First-principles data

| compound | system | method | remark | mean initial-state ΔE$_{B}$(O 1s) relative to the same atoms with no defect [eV] |
|---|---|---|---|---|
| low-density non-crystalline InGaZnO$_{4}$ (mass density 5.53 g/cm³) | 8 O atoms (those within 4 Å of the defect) at interstitial H (charge -1; as H on metal; nearest metals In at 1.7 Å, Zn at 2.7 Å, In at 2.7 Å, Zn at 3.9 Å and Ga at 3.9 Å) | r²SCAN | not checked against measurements; a learned potential made the glass; usually not the lowest form at this charge; includes a lasting rearrangement of the glass; without the cell's charged background, about 0.2 eV higher per unit of positive charge | -0.04 |